First-principles data

Formula, Symmetry, Method, Remark, Energy of mixing from Cs2AgInCl6 and Rb2AgInCl6 in the Fm-3m structure [meV/atom]
CsRbAgInCl6, F-43m, r²SCAN, doubtful: it includes the strain energy of another functional's geometry, 0.610